Simulation summary

Crystal  Space group  Method  Remark  Result
Sr4N2BrCl  P2/m  r2SCAN + SOC  -  valence-band spin splitting Δv 0.00 meV; valence-band spin-splitting coefficient α 0.00 eV Å; conduction-band spin splitting Δc 0.00 meV; conduction band spin splitting parameter αc 0.00 eV Å
LiH2C5O4  No. 2  r2SCAN + SOC  -  valence-band spin splitting Δv 0.00 meV; valence-band spin-splitting coefficient α 0.00 eV Å; conduction-band spin splitting Δc 0.00 meV; conduction band spin splitting parameter αc 0.00 eV Å
InMo4Ti5  No. 123  r2SCAN  -  unscreened free-electron (Drude) plasma energy 5.11 eV; minimum Drude plasma frequency over polarization directions 2.70 eV; lowest-energy plasmon 11.10 eV; plasmonic quality factor −ε1/ε2 at 633 nm 0.04; solar energy absorption of an opaque layer 37 %; visible light transmittance of a 10 nm film 23 %
YFeGe3  I4mm  r2SCAN  -  average Y Bader charge 1.72 e; average Fe Bader charge -0.35 e; average Ge Bader charge -0.46 e
Sn9MgCa2  No. 123  r2SCAN  -  average Ca Bader charge 1.33 e; average Mg Bader charge 1.52 e; average Sn Bader charge -0.47 e
Sn4Zn3ScSr2  No. 115  r2SCAN  -  Fermi-level DOS projected onto Sr 4d orbitals (per eV per Sr atom) 0.31; Fermi-level DOS projected onto Sc 3d orbitals (per eV per Sc atom) 1.15; Fermi-level DOS projected onto Zn 3d orbitals (per eV per Zn atom) 0.007; Fermi-level DOS projected onto Sn 5s orbitals (per eV per Sn atom) 0.048; Fermi-level DOS projected onto Sn 5p orbitals (per eV per Sn atom) 0.20
Al2FrF7  No. 10  r2SCAN  -  effective mass of electrons 0.48 m₀
K6Tl3Cl14  P3  r2SCAN+rVV10 shifted to the HSE06 gap  -  refractive index extrapolated to infinite wavelength 1.82; optical dielectric constant 3.32; refractive index at a wavelength of 589 nm 1.85; long-wavelength birefringence 0.031; optical anisotropy Δn (589 nm) 0.011; direct absorption onset at α = 1 μm⁻¹ 1.14 eV
SnZr6O2F22  No. 186  HSE06  -  calculated bandgap energy 6.21 eV
Sn3AuPt4Ba2  No. 115  r2SCAN  -  average Ba Bader charge 1.35 e; average Pt Bader charge -1.01 e; average Au Bader charge -0.39 e; average Sn Bader charge 0.58 e
Mg2GeO4  Fddd  r2SCAN  -  valence-band separation Ev1 − Ev2 0.17 eV
Co3Dy2Si5  No. 72  r2SCAN  -  ΔHf -0.72 eV/atom
RbCdSbF6  P3  r2SCAN  -  effective mass of electrons 2.10 m₀
Ni3Co3V2  No. 47  r2SCAN  -  ε″ (interband, 0.5 eV) 55; ε″ (interband, 0.75 eV) 44; ε″ (interband, 1 eV) 54; ε″ (interband, 1.25 eV) 52; ε″ (interband, 1.5 eV) 55; ε″ (interband, 2 eV) 46
Hg2HF6  No. 12  r2SCAN  -  occupation n_5d per Hg atom 9.7; DOS-weighted average of E − EF over occupied Hg 5d states -4.68 eV; occupation n_1s per H atom 0.3; DOS-weighted average of E − EF over occupied H 1s states -6.42 eV; occupation n_2p per F atom 5.6; DOS-weighted average of E − EF over occupied F 2p states -2.79 eV
InFe2La2  No. 71  r2SCAN  -  nearest-neighbour Fe–Fe distance 2.50 angstrom; shortest Fe–In distance 2.77 angstrom; shortest La–Fe distance 3.18 angstrom
Al2Ir2CoCrV2  No. 115  r2SCAN  -  stiffness matrix element C11 380 GPa; stiffness matrix element C12 88.5 GPa; stiffness matrix element C13 157 GPa; stiffness matrix element C33 320 GPa; stiffness matrix element C44 148 GPa; stiffness matrix element C66 87.4 GPa
Ru2LaSb2  No. 129  r2SCAN  -  ρλ product along the least favorable axis 53.6 ×10⁻¹⁶ Ω m²
C7H5Cl2NO  No. 9  r2SCAN+rVV10  -  stiffness matrix element C44 6.5 GPa; stiffness matrix element C55 10.3 GPa; stiffness matrix element C66 6.4 GPa; stiffness matrix element C15 3.1 GPa; stiffness matrix element C25 4.6 GPa; stiffness matrix element C35 3.4 GPa
Mo4O11  No. 26  r2SCAN+U  -  mass density 3.99 g/cc
Nb14WAl  P4/mmm  r2SCAN  -  Fermi-level DOS projected onto Nb 4d orbitals (per eV per Nb atom) 1.01; Fermi-level DOS projected onto W 5d orbitals (per eV per W atom) 0.70; Fermi-level DOS projected onto Al 3p orbitals (per eV per Al atom) 0.32
Sn5Y8P  No. 82  r2SCAN  -  stiffness matrix element C11 129 GPa; stiffness matrix element C12 43.9 GPa; stiffness matrix element C13 29.7 GPa; stiffness matrix element C33 119 GPa; stiffness matrix element C44 25.7 GPa; stiffness matrix element C66 33.5 GPa
Zn8Cu6Si  No. 148  r2SCAN  -  average Cu Bader charge -0.30 e; average Zn Bader charge 0.21 e; average Si Bader charge 0.12 e
Bi3Te  Pmm2  r2SCAN+rVV10  -  unscreened free-electron (Drude) plasma energy 7.61 eV; minimum Drude plasma frequency over polarization directions 7.13 eV; lowest-energy plasmon 5.39 eV; plasmonic quality factor −ε1/ε2 at 633 nm 2.9; solar energy absorption of an opaque layer 11 %; visible light transmittance of a 10 nm film 22 %
NpGeBr6  No. 12  r2SCAN+rVV10  -  hole mass 8° off [101] 0.51 m₀; hole mass 8° off [10−1] 1.8 m₀; mh* along b 4.3 m₀
HfS2  R-3m  r2SCAN+rVV10  -  average Hf Bader charge 2.25 e; average S Bader charge -1.12 e
Y6SiSe5  No. 12  r2SCAN  -  ρλ product along the least favorable axis 21.8 ×10⁻¹⁶ Ω m²
NaCl-type PrO  -  r2SCAN  -  ΔHf -2.90 eV/atom
Cu2EuBaS2F2  No. 99  r2SCAN shifted to the HSE06 gap  -  refractive index extrapolated to infinite wavelength 2.24; optical dielectric constant 5.01; refractive index at a wavelength of 589 nm 2.36; long-wavelength birefringence 0.120; optical anisotropy Δn (589 nm) 0.170; direct absorption onset at α = 1 μm⁻¹ 2.45 eV
NaNiCO7S  No. 4  r2SCAN+U  -  volume 13.3 Å³/atom
NiZrHf  No. 69  r2SCAN  -  occupation n_5d per Hf atom 3.1; DOS-weighted average of E − EF over occupied Hf 5d states -1.74 eV; occupation n_4d per Zr atom 3.2; DOS-weighted average of E − EF over occupied Zr 4d states -1.59 eV; occupation n_3d per Ni atom 8.8; DOS-weighted average of E − EF over occupied Ni 3d states -2.38 eV
Zn13Rh  No. 12  r2SCAN  metallic, and in good metals electrons carry most of the heat  bulk-to-shear modulus ratio 2.30; speed of sound (longitudinal) 4.58 km/s; S-wave velocity VS 2.40 km/s; Debye-averaged speed of sound 2.68 km/s; θ_Debye 330 K; κph,min 0.89 W m-1 K-1